Si0.5Ge0.5(100)-(2×1) with one H on each dimer atom, then O added at 13.1 per nm², recoil ejection of Si(OH)2 from the surface, center-of-mass impulse on Si(OH)2 along the outward normal, with its Si atom 1.80 Å below the highest atom and 2 Si-O bonds to the substrate, cell area 1.22 nm², T = 0 K by r2SCAN molecular dynamics (remark: not checked against measurements) => outward kinetic energy left to the SiO(OH)2 once it has escaped (estimated after a recoil of 12.34 eV) 0.28 eV, outward kinetic energy left to the SiO(OH)2 once it has escaped (estimated after a recoil of 13.02 eV) 0.86 eV, outward kinetic energy left to the SiO(OH)2 once it has escaped (estimated after a recoil of 13.96 eV) 1.82 eV
a-InGaZnO (In:Ga:Zn = 4:1:1), In atom (bonded to 5 O; 2.26 Å from the defect) at an O vacancy holding one H (charge +1; as H on metal; the missing O was bonded to 4 In; nearest metals In at 2.1 Å, In at 2.2 Å, In at 2.3 Å, In at 2.8 Å and In at 3.8 Å) by DFT (r2SCAN) (remark: not checked against measurements; a learned potential made the glass; without the cell's charged background, about 0.2 eV higher per unit of positive charge; with the core hole its sign may differ) => initial-state In 1s binding-energy shift (relative to its element's mean in the defect-free film) 0.59 eV, initial-state In 1s binding-energy shift (relative to the same atom without the defect) 0.36 eV
reaction Hf(CH3O)(MeCp)2(CH3)(NH)* + H* → Hf(CH3O)(MeCp)2(NH)* + CH4* on Hf/N-terminated HfN(100) by r2SCAN+rVV10//rev-vdW-DF2 (remark: this method puts whole depositions too far uphill) => reaction energy (each species adsorbed separately) -0.60 eV
β-Si3N4, Ge_Si–Si_N, charge +2, spin 1/2, on the N site with 3 Si at a mean 1.74 Å, about Cs symmetry, nucleus: N with 3 Si at 1.73 to 1.74 Å, 3.32 Å from the atom with the most spin, mean of 2 alike by hybrid DFT (HSE06) => principal ¹⁴N hyperfine value (smallest in size) 10.9 MHz, principal ¹⁴N hyperfine value (middle in size) 11.3 MHz, principal ¹⁴N hyperfine value (largest in size) 16.3 MHz, core-polarization part of the isotropic ¹⁴N hyperfine coupling -1.22 MHz